TM predicts that Au₄Al₃ [I4/mmm] has an electronic density of states near the Fermi level (within about 0.2 eV) of 0.144 states/eV per atom.
SOGGA predicts that MgZrGa2 [P4/mmm] has a Debye temperature from elastic constants of 423.1 K.
DD-RSH-CAM predicts that Cd₂InPN₄ [Pmn2₁] (in the Mg₂InPN₄ lattice) has a theoretical min. direct gap of 2.574 eV.
HSE predicts that TaP [I41md] has a lowest optical phonon frequency at Γ (imaginary shown as negative) of 145.8 cm^-1.
HSE gives MoAuZn [P4mm] a bulk modulus of 164 GPa.
MS2 gives wurtzite zinc sulphide [P6₃mc] (applied [1-100]–[0001] shear of +4.5%) a theoretical band-gap energy of 2.42 eV. When unstrained ZnS (2H, P63mc) is measured, the band gap is 3.91 eV (2 K, gap at Gamma).
HSE predicts that LuAgCuZn₃ [Amm2] has a volume per atom of 17.0 Å3/atom.
vdW-DF3-opt1 predicts that alpha-bismuth(III) oxide [P2₁/c] (under 15 GPa) has a theoretical band-gap energy of 1.98 eV. In experiments on Bi2O3 (P21/c) at ambient pressure, the band gap is 2.8 eV (approximate).
SCAN0 predicts that Al2PSb [P3m1] (+3% biaxial strain in the (0001) plane) has a volume per atom of 25.5 Å3/atom.
PET-OMat-S (machine-learned potential) gives Zn3Al2O6 [R3m] an elastic constant C44 of 49.62 GPa, a Poisson's ratio from the Hill-averaged bulk and shear moduli of 0.351, a polycrystalline longitudinal sound velocity of 6.970 km s⁻¹, a polycrystalline transverse sound velocity of 3.338 km s⁻¹ and a Debye temperature from elastic constants of 504.5 K.
GGA-PBEsol gives WTi₂C₃ [Amm2] an electronic density of states near the Fermi level (within about 0.2 eV) of 0.752 states/eV per atom, a direction-averaged Drude plasma frequency of 3.111 eV and a ⟨ρλ⟩ (orientational average) of 13.23 10⁻¹⁶ Ω m².
GGA-PBEsol gives Al2S3 [R-3c] (at 4 GPa) a lowest optical phonon frequency at Γ (imaginary shown as negative) of 171.0 cm^-1.